Calculated properties

When an O atom (bonded to 2 Ga and 1 Zn at 1.81 to 1.98 Å) in amorphous InGaZnO4 of low density (4.75 g/cm³) (defect-free, quenched sample 5) is calculated with r2SCAN with semicore states (remark: such values missed their lab check; a learned potential made the glass), the ¹⁷O QCC (C_Q) is 5.30 MHz.